{"formula": "Mn_6 on bare Si(100)-p(2×2) with tilted (buckled) dimers", "case": "lowest total energy among the structures sampled, no cluster-surface reaction", "xc": "DFT-PBEsol", "remark": "the same calculation in r2SCAN+rVV10 missed its lab check; an atom lies within the surface; includes a change of depth between the clusters; the program warned about an electronic state; the flat form isn't level", "dissociation energy into adsorbed 4-atom and 2-atom clusters [eV]": 1.49}
{"formula": "interstitial H atom beneath the Mo(100) surface", "case": "H adlayer at 10.1 at./nm² (8 at./cell), most weakly held atom buried at its energetically preferred site no more than 2.15 Å down, rest of the layer still on the surface", "xc": "RPBE on rescaled rev-vdW-DF2 geometries", "remark": "the same calculation in rev-vdW-DF2 missed its lab check on pure metals", "relative energy vs. surface H [eV]": 0.82}
{"formula": "reaction Co(cyclo[C(CHCH3)CHCHCHCH])(EtCp)* → Co(EtCp)* + cyclo[C(CHCH3)CHCHCHCH]* on Co/Si-terminated CoSi2(110)", "xc": "harmonic transition-state theory on RPBE//rev-vdW-DF2", "log10(kf/s⁻¹) at 200 °C": 9.1, "log10(kf/s⁻¹) at 300 °C": 9.9, "log10(kf/s⁻¹) at 400 °C": 10.5, "lg(k_rev/s⁻¹) at 300 °C, site-normalised, unit coverages": -9.6}
{"formula": "hexagonal BN", "case": "Be–O complex (Be_B–O_N), defect charge 0, lattice constants taken from experiment", "xc": "DFT-r2SCAN", "remark": "such values missed their lab check", "average change in nitrogen 1s binding energy from its perfect-crystal value for 2 atoms 2.0 Å from the defect center (initial-state approximation) [eV]": -1.40, "average change in nitrogen 1s binding energy from its perfect-crystal value for 2 atoms 2.6 Å from the defect center (initial-state approximation) [eV]": 0.29, "average change in nitrogen 1s binding energy from its perfect-crystal value for 2 atoms 3.1 Å from the defect center (initial-state approximation) [eV]": 0.41, "initial-state N 1s core-level binding energy shift relative to the pristine crystal for an atom 3.7 Å from the defect center [eV]": -0.34}
{"formula": "substitutionally Cl-doped Σ5 (310)[001] symmetric tilt GB in fcc Cu", "case": "boundary decorated with one Cl atom per 0.20 nm², elongated along its normal at 0 K with the cross-section held fixed, bicrystal cell of 40 sites, smallest width 3.6 Å, interboundary distance 12 Å, strain computed from the undecorated bicrystal's length", "xc": "DFT-r2SCAN", "remark": "not fully relaxed", "r_void (largest void, to the closest nucleus) at 15% applied strain [Å]": 2.2, "largest lateral slip between neighbouring atoms at 15% strain [Å]": 1.3}
{"formula": "second TS of NH3-promoted hydrolytic Si–Ge bond scission in aqueous SiH(GeH3)(OH)-GeH3 (a molecular model of SiGe)", "case": "3 further explicit waters, etchant at 1 mol/L, associative path; at this point: Si-Ge breaks", "xc": "B3LYP-D4/C-PCM", "Si–Ge distance to the leaving group [Å]": 3.125, "magnitude of the imaginary frequency ν‡ [cm-1]": 64}
{"formula": "Si0.5Ge0.5(100)-(2×1), with one Cl on each dimer atom", "case": "etch step (*Si)GeCl3 + Cl(g) → *Si• + GeCl4(g) (Cl• breaking the last Ge-Si back bond, from the Ge side; once the site has reacted with 2 Cl2), at a site where one Ge atom starts bonded to Cl at 2.17, Cl at 2.18, Cl at 2.19, Si at 2.53 Å, 1.22 nm² cell", "xc": "rev-vdW-DF2//r2SCAN+rVV10", "remark": "not checked against measurements; includes the strain of a crowded layer; one random arrangement of the alloy", "energy change on desorption of the gaseous product [eV]": 0.32}
{"formula": "4H-CSi", "case": "Ti–N complex (Ti_Si–N_i), lowest-energy configuration for each charge state", "xc": "DFT-r2SCAN", "remark": "not checked against measurements", "relaxation volume ΔV_rel of the 0 charge state [Å³]": 15.0, "slope of the defect formation energy versus biaxial strain in the (001) plane (tensile positive) for charge state 0 [meV/%]": -537, "rate of change of the formation energy with uniaxial-stress tensile strain along [100], q = 0, lowest value over orientations [meV/%]": -272, "highest slope of formation energy vs. tensile strain among defect orientations, uniaxial stress along [100], charge 0 [meV/%]": -101}
{"formula": "a-Ga-Zn-O (cation ratio Ga:Zn = 1:5)", "case": "Ga atom (bonded to 5 O; 3.76 Å from the defect) at interstitial H (charge -1; as a hydroxyl; nearest metals Zn at 2.3 Å, Zn at 2.3 Å, Zn at 2.4 Å, Zn at 2.4 Å and Zn at 2.5 Å)", "xc": "HSE06 on r2SCAN geometries", "remark": "such values missed their lab check; a learned potential made the glass; it may ionize in a larger cell; metals trap two of the electrons, and in HSE06 such forms are almost never as stable as charge +1; includes a lasting rearrangement of the glass", "nuclear quadrupole coupling constant C_Q of ⁷¹Ga [MHz]": 6.0}
{"formula": "(111) face of bare rhodium", "case": "ordered monolayer of the thiol C2H6S (R-SH → RS* + ½ H2, R = ethyl), 4.02 molecules/nm², 1 per cell", "xc": "BEEF-vdW on rev-vdW-DF2 geometries", "remark": "not checked against measurements", "per-molecule reaction energy ΔEr (from the uncoated surface and gaseous reactant, ΔEr < 0 favorable) [eV]": -1.59, "φ (uncoated substrate) [eV]": 5.35}
{"formula": "wurtzite AlN", "sg": "P63mc", "case": "Li on Al's site next to S on N's site, charge +2, spin 3/2, about C3v symmetry, nucleus: Al with 4 N at 1.87 to 1.89 Å, 1.89 Å from the atom with the most spin, mean of 6 alike", "xc": "PBEsol on HSE06 geometries", "remark": "the ground state is unsure; the isotropic part lacks core polarization", "²⁷Al isotropic hyperfine coupling constant [MHz]": -7.64, "axial part b of the aluminum-27 hyperfine interaction (A∥ = A_iso + 2b) [MHz]": 0.28}
{"formula": "one additional Ar atom incorporated in an amorphous Ti35Si22N43 matrix", "case": "results from individual cells averaged", "xc": "DFT-r2SCAN", "remark": "not checked against measurements; a most stable site has a host atom moved to another place, and a lower one may have been missed; a learned potential made the glass", "zero-point correction to the solution energy at the most stable site (from Ar gas) [eV]": 0.03}
{"formula": "cubic BN (F-43m) with O on 6.25% of the N sites (5.3×10²¹ cm⁻³)", "case": "periodic array of neutral dopants, at the undoped r2SCAN lattice, no spin-orbit coupling", "xc": "HSE06 on r2SCAN geometries", "remark": "this method missed its lab check; the mass is rough, as the band is strongly mixed", "optical effective mass of electrons m*_opt [m_e]": 0.445, "unscreened plasma energy ħω_p [eV]": 4.06}
{"formula": "a-In–Ga–Zn–O with cation ratio In:Ga:Zn = 2:3:1", "case": "In atom (with a share of the trapped electrons; neighbours O at 2.17, 2.27, 2.27 and 2.40 Å; H at 1.91 Å; nearest metal Ga at 2.82 Å; 1.77 Å from the defect) at an O vacancy holding one H (charge -1; as H on metal; the missing O was bonded to 1 In, 1 Ga and 1 Zn; nearest metals In at 1.8 Å, Zn at 2.1 Å, Ga at 2.3 Å, In at 3.2 Å and In at 3.3 Å)", "xc": "LAK on r2SCAN geometries", "remark": "such values missed their lab check, which had only other elements; a learned potential made the glass; it may ionize in a larger cell; metals trap two of the electrons, and in HSE06 such forms are almost never as stable as charge +1; includes a lasting rearrangement of the glass", "C_Q (e²qQ/h) of ¹¹⁵In [MHz]": 282, "quadrupolar asymmetry": 0.34}
{"formula": "AlF3/α-AlF3(01-12) with one AlF3 unit added", "case": "ligand transfer F* + TiCl4 → Cl* + TiFCl3, which hands Cl to the added Al atom (originally bonded to 5 F; already with 2 Cl in place of as many F), cell area 1.92 nm²", "xc": "ωB97M-V//r2SCAN+rVV10", "remark": "r2SCAN+rVV10 missed its lab check on barriers; a higher saddle may lie on the way; a lower path may exist; other bonds change too; the barrier may be largely the molecule's release from another site", "energy barrier from the adsorbed state [eV]": 0.84, "ETS relative to the separated reactants [eV]": -0.79, "ETS − E_products(ads) [eV]": 0.42}
{"formula": "SiO2(101) (α-cristobalite, 4.9 single silanols/nm²)", "case": "band of the Si-O stretch of OH bonded to Si (mixed with the bend of OH bonded to Si; motion of the slab's own bonds; 5 modes per cell) at the reacting site before the step O-H* + Hf(MeCp)2Me(OMe) → O-Hf(MeCp)2(OMe)* + CH4, simulation cell of 1.6 nm²", "xc": "r2SCAN+rVV10", "remark": "not checked against measurements", "integrated IR absorption intensity per cell, polarised along the surface normal [km/mol]": 370}